Q: What does DFT-HSE06 give for V3SeI7 [P1]?
A: The calculated band gap is 1.35 eV.

Task: estimate the DFT-HSE06 result for Rb4LiCu3F12 [I4/mmm].
Answer: calculated band gap 1.65 eV